DFT results

With DFT-r2SCAN, we obtain for Sn at the hcp Ru Σ13 (31-40)[0001] symmetric tilt boundary (site of lowest segregation energy, one solute atom per 0.83 nm²) a distance from the Sn solute to the nearest Ru atom of 2.70 angstrom, a Bader charge of the tin solute of 0.60 e and a Voronoi polyhedral volume of the Sn solute atom of 16.8 Å^3.